Crystal & Symmetry & Case & Functional & Remark & Result \\
\hline
bare Ag(111) surface & - & ordered monolayer of the phosphonic acid C7H9O3P (R-PO(OH)2 → RPO3H* + ½ H2, R = benzyl), 4.63 molecules per nm², 2 per cell & r2SCAN+rVV10 on rev-vdW-DF2 geometries & this kind of calculation missed its lab check; such changes were mostly too negative & work function shift relative to the uncoated surface 0.01 eV \\
amorphous-phase WO$_{3}$ & - & reaction W-O + H2S → W-SH + H-O of one molecule with one W-O bond, at one 2.02 Å bond picked as typical, with the attacked W bonded to 5 O, and the leaving O to 2 W at an angle of 170° to the bond & r2SCAN+rVV10 & this method missed its lab check on reaction energies; a learned potential made the glass; other bonds change too; its cells are open ones, with large voids; the search is unsure in glasses with a metal; the attacked bond doesn't fully break & reaction energy relative to the gas-phase molecule and the pristine glass (negative = exothermic) -0.51 eV \\
β-Si$_{3}$N$_{4}$(0001) surface bearing 6.0 OH and 6.0 NH per nm², with 1.3 HCl per nm² adsorbed & - & 1.50 nm² cell & r2SCAN+rVV10 & a rebuilt layer, which a real surface needn't reach; the starting surface has a lower form & avg. Bader partial charge, added H on 1 N 0.41 e; mean H-N bond length for added H bonded to 1 N 1.016 Å \\
ordered Hf$_{0.5}$Zr$_{0.5}$O$_{2}$ & Cmmm & Ag$_{Hf}$ center, in the growth that favours it most, with chemical potentials relative to the elements of 0 eV for Ag and -9.21 eV for Hf & r2SCAN with HSE06 band edges & the host itself is unstable; the chemical potentials are unsure; not checked against measurements & defect formation energy at the valence band maximum (q = +1) 2.96 eV; defect formation energy at the valence band maximum (q = 0) 3.89 eV; defect formation energy at the valence band maximum (q = -1) 5.07 eV; defect formation energy at the valence band maximum (q = -2) 6.95 eV; defect formation energy at the valence band maximum (q = -3) 9.58 eV; energy of defect formation with the Fermi level at the gap centre 1.64 eV \\
reconstructed OH-terminated amorphous SiO$_{2}$ surface with 0.7 HF/nm² added & - & recoil ejection of Si(OH)2 from the surface, kick along the outward normal to the group Si(OH)2 as a whole, which has 2 Si-O bonds to the surface and whose Si lies 2.52 Å below the highest atom, 1.45 nm² cell at 0 K, one trajectory after a recoil of 16.64 eV, the departing fragment being the kicked atoms with any ligands that hung on them, less any that have broken away & r2SCAN molecular dynamics & a learned potential made the glass & magnetic moment within the departing fragment's atomic spheres at 82.78 fs 0.00 μB; magnetic moment within the departing fragment's atomic spheres at 103.35 fs 0.01 μB; magnetic moment within the departing fragment's atomic spheres at 130.93 fs 0.00 μB; magnetic moment within the departing fragment's atomic spheres at 162.43 fs 0.00 μB \\
bare cubic bixbyite In$_{2}$O$_{3}$(111) & - & band of the In-O stretch of O bonded to Hf and three In (mixed with the In-O stretch of O bonded to Hf and two In; symmetric Hf-Cl stretch of Cl bonded to Hf; one mode per cell) at the reacting site after the step HfCl4 → HfCl3* + Cl*, 1.8 nm² cell & rev-vdW-DF2 & the product may have lower forms & mean bond distance of the stretching bonds 2.242 Å \\
4H-silicon carbide & - & Ti$_{Si}$–O$_{i}$ pair, 4H polytype, charge +1, spin 1/2, on the quasi-cubic site of Si, about Cs symmetry & hybrid DFT (HSE06) & - & total spin population on the C atoms 0.74 electrons; total spin population on the O atoms 0.07 electrons; total spin population on the Si atoms 0.06 electrons; total spin population on the Ti atoms 0.14 electrons \\
Ti at the Cu/rock-salt TaN coincidence interface (Cu(111) ∥ TaN(111), Ta-terminated) & - & one solute atom per 0.72 nm², matched at 13:9 surface cells, rotated by 13.9°, TaN strained by -2.3% and -2.3% & DFT-PBEsol & the same calculation in r2SCAN missed its lab check; an idealized interface, with no sites tried inside the TaN; the partner has distorted; the conductor would break within itself first & Δ(2γ_int) per solute atom in the Rice-Wang model, solute on the Cu fracture surface (negative = embrittling) 0.19 eV \\
La/V co-substituted Hf$_{0.5}$Zr$_{0.5}$O$_{2}$ (monoclinic, P21/c) with cation fractions of 9.38% and 9.38%, respectively & - & stress-free, one quasi-random Hf13Zr13La3V3O64 cell & hybrid DFT (HSE06) & not checked against measurements & computed E$_{g}$ (counting any defect levels) 3.76 eV \\
a-Ga-Zn-O (cation ratio Ga:Zn = 1:2) & - & O atom (neighbours Zn at 1.88 Å (which has 2 O), Zn at 1.99 Å (4 O), Zn at 2.10 Å (5 O), Zn at 2.13 Å (4 O); 2.88 Å from the defect) at an O vacancy holding one H (charge 0; as H on metal; the missing O was bonded to 2 Ga and 1 Zn; nearest metals Zn at 1.6 Å, Ga at 1.9 Å, Ga at 2.1 Å, Zn at 3.1 Å and Zn at 3.5 Å) & HSE06 on r2SCAN geometries & not checked against measurements; a learned potential made the glass; this form is never the stable one in HSE06 & contact hyperfine parameter for O-17 -22.3 MHz; principal ¹⁷O hyperfine coupling constant of smallest magnitude -11.7 MHz; principal value of A(¹⁷O) with the second-largest magnitude -11.8 MHz; ¹⁷O hyperfine tensor eigenvalue of greatest magnitude -43.6 MHz \\
surface reaction N$_{2}$H$_{4}$(ads) → 2 NH$_{2}$(ads) on Mo(110) with CH$_{2}$CHCHCH$_{2}$ preadsorbed at a coverage of 1.8 nm⁻² & - & 1.12 nm² cell & harmonic transition-state theory on RPBE//rev-vdW-DF2 & the layer has a lower arrangement that the search missed; any barrier to entering the layer is left out & log10 of the probability of reaction per impinging gas molecule at 300 °C, provided the layer does not block it -1.7 \\
the gas-phase abstraction B(CH3)3 + Cl → B(CH2)(CH3)2 + HCl & - & - & PBE0-D3(BJ)//ωB97X-D3(BJ) & - & enthalpy of reaction at 298 K -33.3 kJ mol⁻¹ \\
rutile titanium dioxide & P4$_{2}$/mnm & Rh$_{Ti}$ center, charge +1, spin 1, about Cs symmetry, nucleus: O with 1 Rh at 1.82 Å and 2 Ti at 2.15 to 2.16 Å, 1.82 Å from the atom with the most spin & r2SCAN on HSE06 geometries & - & ¹⁷O quadrupole coupling constant -4.03 MHz; net spin within the atom's Voronoi cell 0.387 electrons \\
Al(CH3CH(CH2)CH3)2 + RuCl2(CO)3 → Al(CH3CH(CH2)CH3)2Cl + RuCl(CO)3 (all species adsorbed, RuAl(110), Al/Ru termination) & - & - & RPBE//rev-vdW-DF2 & this method puts whole depositions too far uphill & reaction energy E$_{rxn}$, non-interacting separate adsorbates -0.55 eV \\
one F atom replacing one O atom in amorphous In-Ga-Zn oxide (In:Ga:Zn atomic ratio 10:1:1) & - & - & HISS & a learned potential made the glass; not checked against measurements & standard deviation over sites of the reaction energy for filling the O vacancy from ½F$_{2}$ (charge +2 when empty, +1 when filled, Fermi level at the CBM) 0.30 eV \\
otherwise H-covered diamond(110) & - & reaction C2H2(g) → C2H2* (addition to dangling bonds; one C atom bonds to each site) at two top atoms that face each other across a trough (bare C and bare C), 1.07 nm² cell & ωB97M-V//r2SCAN+rVV10 & r2SCAN+rVV10 missed its lab check on barriers & transition-state energy relative to the adsorbed state 0.59 eV; transition state energy with respect to the isolated reactants 0.31 eV; ΔE‡_rev 5.35 eV; max(E$_{j}$ − E$_{i}$) over all states i and later states j of the reaction path 0.59 eV \\
monoclinic zirconium dioxide & P2$_{1}$/c & C$_{O}$–La$_{Zr}$ pair, charge +3, on the O site with 3 Zr at 2.05 to 2.16 Å, atom: O with 1 C at 1.32 Å, 2 Zr at 2.30 to 2.32 Å and 1 La at 2.46 Å, 1.3 Å from the defect & PBEsol ΔSCF on r2SCAN geometries & such values missed their lab check & oxygen 1s core-electron binding energy minus its value at the same site in the defect-free lattice 3.27 eV; O 1s XPS chemical shift vs. the mean of all oxygen sites in the defect-free crystal 3.04 eV \\
amorphous In-Ga oxide (In:Ga = 2:1) & - & O atom (bonded to 1 In and 2 Ga; 3.91 Å from the defect) at interstitial H (charge -1; as H on metal; nearest metals Ga at 1.6 Å, In at 2.1 Å, In at 2.6 Å, In at 3.2 Å and In at 3.5 Å) & LAK on r2SCAN geometries & such values missed their lab check; a learned potential made the glass; usually not the lowest form at this charge & C_Q(¹⁷O) 3.45 MHz \\
a-In-Zn-O (cation ratio In:Zn = 1:3) & - & O atom (bonded to 4 Zn; 3.33 Å from the defect) at an O vacancy holding one H (charge -1; as H on metal; the missing O was bonded to 3 In and 1 Zn; nearest metals Zn at 1.8 Å, In at 1.9 Å, Zn at 2.0 Å, In at 2.8 Å and In at 3.7 Å) & DFT (r2SCAN) & such values missed their lab check; a learned potential made the glass; it may ionize in a larger cell; metals trap two of the electrons, and in HSE06 such forms are almost never as stable as charge +1; includes a lasting rearrangement of the glass & C_Q(¹⁷O) -2.10 MHz; asymmetry parameter η of the electric field gradient tensor 0.69 \\
ZnEt2 adsorbed on fluorinated α-Al2O3(0001), with 5.1 terminal F and 5.1 bridging F per nm² & - & coverage 0.73 per nm², reacted: split into ZnC2H5 (on F) and C2H5 (on Al), 1 Zn-C bond opened & RPBE-D3//r2SCAN+rVV10 & not checked against measurements; other products may be lower & ΔE$_{ads}$, reactive, from the gas phase (exothermic < 0) -1.02 eV \\
Ni2Al3 & P-3m1 & Be migration by the vacancy mechanism, on Al's site, paired with a vacancy of Al, rich limits set by the pure elements or spontaneous vacancies, ignoring other compounds & PBEsol on r2SCAN geometries & the same calculation in r2SCAN missed its lab check; an upper bound; diffusion in real samples may be far faster & E$_{a}$ for diffusion, equilibrium c$_{v}$, Ni-rich 3.06 eV; E$_{a}$ for diffusion, equilibrium c$_{v}$, Al-rich 4.09 eV \\
initially bare cubic TaN(100), then modified (added F: 2.6 per nm²) & - & recoil ejection of F from the surface, kick along the outward normal to the F atom, which has 1 F-Ta bond to the surface and is outermost, 0.77 nm² cell at 0 K, one trajectory after a recoil of 6.326 eV & r2SCAN molecular dynamics & the fragment may still share charge with the slab where its flight was stopped & restoring force on F at 6.99 fs 3.31 eV/Å; restoring force on F at 15.15 fs 2.40 eV/Å; restoring force on F at 23.18 fs 1.63 eV/Å; restoring force on F at 34.36 fs 0.74 eV/Å; restoring force on F at 46.91 fs 0.51 eV/Å \\
fluorite calcium fluoride & - & Cd$_{Ca}$ center & DFT (r2SCAN) & this charge state isn't settled & d$_{NN}$(Cd–F) at q = +1 2.26 Å; off-centre displacement of the Cd atom at charge +1 0.12 Å \\
AlCl4 on the (001) face of Al/Cu-terminated η2-CuAl in the b < c < a setting & - & - & optB88-vdW//rev-vdW-DF2 & the same calculation in rev-vdW-DF2 missed its lab check; some starts fell apart, so it may be short-lived & formation energy relative to Al(s), HCl(g) and H$_{2}$(g) -7.13 eV \\